Calculated properties

## wurtzite AlN, under biaxial strain of -0.75% in the (11-20) plane
PBE0 results
computed band gap: 6.41 eV
lab value: unstrained AlN (2H, P63mc): band gap = 6.2 eV (300 K)

## Nb2Ga [P-62m]
r²SCAN-L results
formation energy: -0.23 eV/atom